Computed values

crystal; case; method; remark; result
(2×1) O overlayer of 0.5 ML coverage on Mo(110), O in threefold hollows; one impact of a neutral 35 eV Ar atom, normal incidence at 0 K, aimed 0.1 Å off the highest Mo, the path missing an O 1.1 Å above the top by 1.77 Å and a second O 1.1 Å above the top by 1.78 Å; r2SCAN molecular dynamics; one trajectory, not a mean; "largest depth attained by Ar along the inward normal from the uppermost host atom (negative above it) -1.34 Å; distance of closest approach between the projectile and any Mo atom 1.48 Å; distance of closest approach between the projectile and any O atom 2.00 Å; largest recoil energy imparted to any one molybdenum atom of the target 18.48 eV; largest recoil energy imparted to any one oxygen atom of the target 1.15 eV"
Si(100)-(2×1) surface with all dimers doubly occupied by Br (one per dimer atom); one impact of a neutral 50 eV Ar atom, incident at 55° from the normal, on a line that passes 1.80 Å from Br 2.1 Å above the top and 1.84 Å from Br 2.1 Å above the top, slab at 0 K; r2SCAN molecular dynamics; one trajectory, not a mean; "largest depth attained by Ar along the inward normal from the uppermost host atom (negative above it) 1.29 Å; distance of closest approach between the projectile and any Br atom 1.94 Å; distance of closest approach between the projectile and any Si atom 1.52 Å; largest recoil energy imparted to any one silicon atom of the target 12.08 eV; largest recoil energy imparted to any one bromine atom of the target 2.68 eV"